Calculated properties

With LDA, we obtain for ThCr2Si2-type LaNi2As2 ((001)-plane biaxial strain: +1.5%) a density of states within about 0.2 eV of the Fermi level of 0.389 states/eV per atom, an energy relative to the unstrained cell of 3.874 meV/atom and a mean in-plane stress, positive in tension of 2.694 GPa. Calculations on Ag2CdI4 [P-42m] with TM yield a volume of 36.3 Å³ per atom. Calculations on LaNiCu2 [R3m] with PBEsol yield a resistivity times mean free path, ρλ (mean over directions) of 16.89 10⁻¹⁶ Ω m², a resistivity times mean free path, ρλ (in the basal plane) of 14.15 10⁻¹⁶ Ω m², a resistivity times mean free path, ρλ (along c) of 27.56 10⁻¹⁶ Ω m², a Poisson's ratio (Hill average) of 0.347, a longitudinal speed of sound in a polycrystal of 4.144 km/s and a transverse speed of sound in a polycrystal of 2.007 km/s. Calculations on Au3Cu5 [Cmmm] ((001)-plane biaxial strain: -1.2%) with MACE-MPA-0 (machine-learned potential) (remark: without LO-TO splitting) yield a highest zone-center phonon frequency of 201 cm⁻¹.